Simulation summary

Calculations on the 237Np Mössbauer spectrum of Ca<sub>6</sub>NpO<sub>8</sub> (Fm-3m, No. 225) with r2SCAN meta-GGA yield an isomer shift against NpAl2 (Np) of -13 mm/s and a quadrupole coupling (Np) of 0.00 mm/s.

Calculations on YBe3P3 (R-3) with r2SCAN meta-GGA yield a mean electron mass of 0.46 electron masses.

Calculations on Cd<sub>4</sub>OF<sub>6</sub> (P4<sub>2</sub>/nmc, No. 137) with r²SCAN shifted to the HSE06 gap yield an onset of direct absorption at 1 per μm of 3.78 eV, a theoretical onset above band gap of 0.08 eV, an onset of direct absorption at 10 per μm of 5.55 eV, a direct absorption at 589 nm of 0.00 per μm and an efficiency of an ideal solar cell 0.5 μm thick by direct absorption of 0.3 %.

With r²SCAN+U, we obtain for Cs<sub>2</sub>CrCl<sub>5</sub>·4H<sub>2</sub>O (C2/c, No. 15) an elastic constant (C11) of 19.9 GPa, an elastic constant (C12) of 10.2 GPa, an elastic constant (C13) of 7.8 GPa, an elastic constant (C22) of 27.2 GPa, an elastic constant (C23) of 12.1 GPa and an elastic constant (C33) of 27.0 GPa.

Calculations on HfPd<sub>9</sub>Ga<sub>2</sub> (P4/mmm, No. 123) with r2SCAN meta-GGA yield a permittivity at 633 nm (ε1) of 8.0 and a permittivity at 633 nm (ε2) of 31.

With r2SCAN meta-GGA, we obtain for MgHf<sub>3</sub>Pd<sub>4</sub> (P4/mmm, No. 123) a states at the Fermi level of 0.74 per eV per atom.

With r²SCAN+rVV10 shifted to the HSE06 gap, we obtain for C<sub>17</sub>H<sub>10</sub>Br<sub>2</sub>F<sub>2</sub>N<sub>6</sub> (P2<sub>1</sub>/m, No. 11) an onset of direct absorption at 1 per μm of 3.61 eV, a theoretical onset above band gap of 0.06 eV, an onset of direct absorption at 10 per μm of 4.12 eV, a direct absorption at 589 nm of 0.00 per μm and an efficiency of an ideal solar cell 0.5 μm thick by direct absorption of 0.8 %.

With r²SCAN+rVV10, we obtain for VMoSe<sub>2</sub>S<sub>2</sub> (P-6m2, No. 187) a quadrupole coupling size (Mo) of 3.23 MHz, a highest NQR line (Mo) of 0.969 MHz, a field gradient Vzz (Se) of -9.80 ×10²¹ V/m², a field gradient's asymmetry (Se) of 0.00, a field gradient Vzz (S) of -5.18 ×10²¹ V/m² and a field gradient's asymmetry (S) of 0.00.

With r2SCAN meta-GGA, we obtain for LiTmSn (P63mc) a mean Bader charge (Li) of 0.84 e, a mean Bader charge (Tm) of 1.46 e and a mean Bader charge (Sn) of -2.30 e.

With r2SCAN meta-GGA, we obtain for Sr<sub>2</sub>Pt<sub>6</sub>GeP (Pmmn, No. 59) a wavelength (dip in reflectance) of 630 nm and a reflectance (dip in reflectance) of 48 %.

Calculations on Sc<sub>4</sub>CoRh<sub>3</sub> (P4/mmm, No. 123) with r2SCAN meta-GGA yield a permittivity at 633 nm (ε1) of -3.5 and a permittivity at 633 nm (ε2) of 12.

Calculations on Mg<sub>5</sub>In<sub>2</sub>Sn (I4/mmm, No. 139) with r2SCAN meta-GGA yield a plasma frequency of 6.92 eV, a rms Fermi velocity of 10.5 ×10⁵ m/s, a resistivity times mean free path of 11.5 ×10⁻¹⁶ Ω m², a lowest plasma frequency of 5.87 eV, a highest plasma frequency of 7.39 eV and a resistivity times mean free path along best axis of 10.4 ×10⁻¹⁶ Ω m².

Calculations on Ba<sub>2</sub>IrPd<sub>3</sub>Sn<sub>4</sub> (P-4m2, No. 115) with r2SCAN meta-GGA yield an electrons per atom (filled shells, Ba 5p) of 6.0, a band centre from the Fermi level (filled shells, Ba 5p) of -13.43 eV, an electrons per atom (filled shells, Ir 5d) of 8.3, a band centre from the Fermi level (filled shells, Ir 5d) of -2.35 eV, an electrons per atom (filled shells, Pd 4d) of 9.4 and a band centre from the Fermi level (filled shells, Pd 4d) of -3.15 eV.

With r2SCAN meta-GGA, we obtain for Ca<sub>2</sub>CoC<sub>4</sub> (Ibam, No. 72) a quadrupole coupling size (Co) of 36.6 MHz and a highest NQR line (Co) of 7.02 MHz.

Calculations on TiNi5Sb (P4/mmm) with r2SCAN meta-GGA yield a permittivity at 633 nm (ε1) of -14 and a permittivity at 633 nm (ε2) of 31.

Calculations on K<sub>2</sub>AgCl<sub>2</sub>F<sub>2</sub> (Cmce, No. 64) with r2SCAN meta-GGA yield a mean Bader charge (K) of 0.88 e, a mean Bader charge (Ag) of 1.06 e, a mean Bader charge (Cl) of -0.67 e and a mean Bader charge (F) of -0.74 e.

With r2SCAN meta-GGA, we obtain for Ni2IrPd (R-3m) a plasma frequency of 5.51 eV, a rms Fermi velocity of 4.30 ×10⁵ m/s, a resistivity times mean free path of 7.97 ×10⁻¹⁶ Ω m², a lowest plasma frequency of 4.24 eV, a highest plasma frequency of 6.04 eV and a resistivity times mean free path along best axis of 6.67 ×10⁻¹⁶ Ω m².

With r2SCAN meta-GGA, we obtain for Sc<sub>4</sub>C<sub>2</sub>BiSb (P-6m2, No. 187) an elastic constant (C11) of 192 GPa, an elastic constant (C12) of 68.5 GPa, an elastic constant (C13) of 52.2 GPa, an elastic constant (C33) of 183 GPa and an elastic constant (C44) of 48.7 GPa.

Calculations on CaFeZrNbO<sub>7</sub> (Cc, No. 9) with r²SCAN+U yield an electron density of states mass of 17 m_e, an effective density of conduction states at 300 K of 1.8e+21 per cm³, a distance to the next conduction band of its spin of 0.00 eV, a hole mass of 2.8 m_e, a hole density of states mass of 5.5 m_e and an effective density of valence states at 300 K of 3.2e+20 per cm³.

Calculations on HfPdSi (Pnma) with r2SCAN meta-GGA yield a states at the Fermi level per eV per atom of its element (Hf 5d) of 0.10, a states at the Fermi level per eV per atom of its element (Pd 4d) of 0.031 and a states at the Fermi level per eV per atom of its element (Si 3p) of 0.027.

Calculations on Cs2PbZn2Te4 (C2/m) with r²SCAN+rVV10 yield an electron density of states mass of 0.75 m_e, an effective density of conduction states at 300 K of 1.6e+19 per cm³, a distance to the next conduction band of 1.01 eV, a hole mass of 0.85 m_e, a hole density of states mass of 2.8 m_e and an effective density of valence states at 300 K of 1.2e+20 per cm³.

With r²SCAN+rVV10, we obtain for MgGa<sub>2</sub>H<sub>2</sub>F<sub>6</sub> (P-3m1, No. 164) a distance to the next valence band of 0.07 eV.

With r2SCAN meta-GGA, we obtain for Na<sub>2</sub>Mn<sub>2</sub>SnS<sub>6</sub> (C2/m, No. 12) a mean Bader charge (Na) of 0.86 e, a mean Bader charge (Mn) of 1.36 e, a mean Bader charge (Sn) of 1.73 e and a mean Bader charge (S) of -1.03 e.

With r2SCAN meta-GGA, we obtain for CsAlCr2O8 (C2/m) an energy of formation of -2.24 eV per atom.